DFT results

PBEsol on HSE06 geometries run on baddeleyite-type hafnium oxide, Sn at the Hf position (Sn_Hf), charge +1, spin 1/2, about C1 symmetry, nucleus: O with 1 Sn at 2.16 Å and 2 Hf at 2.17 to 2.24 Å, with the most spin finished: Fermi contact hyperfine coupling a_iso of ¹⁷O = -16.6 MHz, A_dip(¹⁷O) (A∥ = A_iso + 2A_dip) = -61.9 MHz, eQV_zz/h at the ¹⁷O nucleus = -4.90 MHz, net spin within the atom's Voronoi cell = 0.423 electrons
DD-PBE0 on HSE06 geometries run on low quartz (silica), vanadium at the Si position, charge 0, spin 1/2, about C2 symmetry, nucleus: O with 1 Si at 1.62 Å and 1 V at 1.76 Å, 1.76 Å from the atom with the most spin, mean of 2 alike finished: Fermi contact hyperfine coupling a_iso of ¹⁷O = 3.18 MHz, A_dip(¹⁷O) (A∥ = A_iso + 2A_dip) = -5.56 MHz, eQV_zz/h at the ¹⁷O nucleus = -3.50 MHz, net spin within the atom's Voronoi cell = 0.010 electrons
HSE06 run on sapphire (alumina), Mg at the Al position (Mg_Al), charge +1, spin 1, about C1 symmetry, nucleus: O with 3 Al at 1.84 to 1.92 Å and 1 Mg at 1.96 Å, 4.25 Å from the atom with the most spin finished: Fermi contact hyperfine coupling a_iso of ¹⁷O = -5.35 MHz, A_dip(¹⁷O) (A∥ = A_iso + 2A_dip) = -7.51 MHz, net spin within the atom's Voronoi cell = 0.084 electrons, net s-electron spin within the atom's projector augmented-wave sphere = 0.002 electrons, net p-electron spin within the atom's projector augmented-wave sphere = 0.075 electrons
HSE06 run on HZO (HfZrO₄) (Pc), F at the O position (F_O), polar orthorhombic phase, Hf and Zr in alternate (001) planes, charge 0, spin 1/2, on the O site with 1 Hf and 2 Zr at a mean 2.11 Å, about C1 symmetry, nucleus: O with 2 Hf at 2.13 to 2.18 Å and 2 Zr at 2.14 to 2.18 Å, 2.18 Å from the atom with the most spin finished: Fermi contact hyperfine coupling a_iso of ¹⁷O = -1.69 MHz, A_dip(¹⁷O) (A∥ = A_iso + 2A_dip) = -6.50 MHz, eQV_zz/h at the ¹⁷O nucleus = -0.79 MHz, η_EFG = 0.64, net spin within the atom's Voronoi cell = 0.078 electrons, net p-electron spin within the atom's projector augmented-wave sphere = 0.019 electrons
PBEsol on HSE06 geometries run on hexagonal lanthanum oxide, F at the O position (F_O), charge 0, spin 1/2, on the O site with 6 La at a mean 2.73 Å, about C3v symmetry, nucleus: O with 4 La at 2.32 to 2.38 Å, 2.37 Å from the atom with the most spin, mean of 3 alike (remark: this charge is never the stable one; the defect's images may have set the spin's place) finished: Fermi contact hyperfine coupling a_iso of ¹⁷O = 0.42 MHz, A_dip(¹⁷O) (A∥ = A_iso + 2A_dip) = -2.29 MHz, eQV_zz/h at the ¹⁷O nucleus = 0.82 MHz, net spin within the atom's Voronoi cell = 0.051 electrons
HSE06 run on monoclinic zirconia, Zr self-interstitial (Zrᵢ), charge +3, spin 1/2, about C1 symmetry, nucleus: O with 4 Zr at 2.04 to 2.33 Å, 4.31 Å from the atom with the most spin finished: Fermi contact hyperfine coupling a_iso of ¹⁷O = -1.05 MHz, A_dip(¹⁷O) (A∥ = A_iso + 2A_dip) = -3.39 MHz, eQV_zz/h at the ¹⁷O nucleus = 1.31 MHz, η_EFG = 0.55, net spin within the atom's Voronoi cell = 0.025 electrons, net p-electron spin within the atom's projector augmented-wave sphere = 0.011 electrons
r2SCAN on HSE06 geometries run on InGaZnO4 (P2/m), interstitial N, Ga and Zn ordered in rows, charge +1, spin 1, about Cs symmetry, nucleus: O with 1 N at 1.24 Å, 1 Ga at 2.11 Å and 1 In at 2.31 Å, 1.24 Å from the atom with the most spin (remark: this charge is never the stable one; in a test radical the isotropic part was over 25% off the all-electron value) finished: Fermi contact hyperfine coupling a_iso of ¹⁷O = -36.1 MHz, A_dip(¹⁷O) (A∥ = A_iso + 2A_dip) = 24.9 MHz
HSE06 run on β-gallium oxide, N–vacancy complex (N_O–V_Ga), charge +3, spin 1/2, on the Ga site with 4 O at a mean 1.84 Å and the O site with 3 Ga at a mean 1.91 Å, about Cs symmetry, nucleus: O with 1 N at 1.32 Å, 1.32 Å from the atom with the most spin finished: Fermi contact hyperfine coupling a_iso of ¹⁷O = -33.6 MHz, A_dip(¹⁷O) (A∥ = A_iso + 2A_dip) = -28.7 MHz, eQV_zz/h at the ¹⁷O nucleus = -14.6 MHz, η_EFG = 0.21, net spin within the atom's Voronoi cell = 0.144 electrons, net s-electron spin within the atom's projector augmented-wave sphere = 0.004 electrons
HSE06 run on C-type yttrium oxide, vacancy–vacancy complex (V_O–V_O), charge +1, spin 1/2, about C2 symmetry, nucleus: O with 4 Y at 2.24 to 2.32 Å, 4.5 Å from the atom with the most spin, mean of 2 alike finished: Fermi contact hyperfine coupling a_iso of ¹⁷O = -6.68 MHz, A_dip(¹⁷O) (A∥ = A_iso + 2A_dip) = -1.65 MHz, eQV_zz/h at the ¹⁷O nucleus = -0.59 MHz, η_EFG = 0.86, net spin within the atom's Voronoi cell = 0.026 electrons, net s-electron spin within the atom's projector augmented-wave sphere = 0.001 electrons
DD-PBE0 on HSE06 geometries run on hafnon (hafnium silicate), Si on the Hf site (Si_Hf), charge +1, spin 1/2, about C1 symmetry, nucleus: O with 1 Si at 1.57 Å and 1 Hf at 2.05 Å, 2.57 Å from the atom with the most spin (remark: a lower, rearranged state exists) finished: Fermi contact hyperfine coupling a_iso of ¹⁷O = -13.2 MHz, A_dip(¹⁷O) (A∥ = A_iso + 2A_dip) = -15.1 MHz, eQV_zz/h at the ¹⁷O nucleus = -3.23 MHz, net spin within the atom's Voronoi cell = 0.086 electrons
PBEsol on HSE06 geometries run on MgO (Fm-3m), vacancy of Mg, charge +1, spin 3/2, about C2v symmetry, nucleus: O with 5 Mg at 2.01 to 2.05 Å, 3.07 Å from the atom with the most spin (remark: HSE06, which gave the structure, may spread the hole too far) finished: Fermi contact hyperfine coupling a_iso of ¹⁷O = -1.22 MHz, A_dip(¹⁷O) (A∥ = A_iso + 2A_dip) = 2.63 MHz, net spin within the atom's Voronoi cell = 0.102 electrons
r2SCAN on HSE06 geometries run on 4H-silicon carbide, B–O complex (B_Si–O_C), 4H polytype, charge 0, spin 1/2, on the hexagonal site of C and the quasi-cubic site of Si, about Cs symmetry, nucleus: O with 3 Si at 1.83 to 1.85 Å, part of the defect, 2.79 Å from the atom with the most spin (remark: in a test radical the isotropic part was over 25% off the all-electron value) finished: Fermi contact hyperfine coupling a_iso of ¹⁷O = -89.2 MHz, A_dip(¹⁷O) (A∥ = A_iso + 2A_dip) = -1.39 MHz
DD-PBE0 on HSE06 geometries run on sinoite (disilicon dinitride oxide), Al–vacancy complex (Al_Si–V_N), charge +1, spin 1/2, about C1 symmetry, nucleus: O with 2 Si at 1.59 to 1.66 Å, 1.59 Å from the atom with the most spin (remark: this charge is never the stable one; not fully relaxed) finished: Fermi contact hyperfine coupling a_iso of ¹⁷O = -27.2 MHz, A_dip(¹⁷O) (A∥ = A_iso + 2A_dip) = -7.03 MHz, eQV_zz/h at the ¹⁷O nucleus = -5.69 MHz, net spin within the atom's Voronoi cell = 0.043 electrons
DD-PBE0 on HSE06 geometries run on bixbyite indium oxide, F–F complex (F_O–Fᵢ), charge +1, spin 1/2, about C1 symmetry, nucleus: O with 4 In at 2.09 to 2.45 Å and 1 F at 2.39 Å, with the most spin finished: Fermi contact hyperfine coupling a_iso of ¹⁷O = -27.9 MHz, A_dip(¹⁷O) (A∥ = A_iso + 2A_dip) = -79.2 MHz, eQV_zz/h at the ¹⁷O nucleus = -8.69 MHz, net spin within the atom's Voronoi cell = 0.493 electrons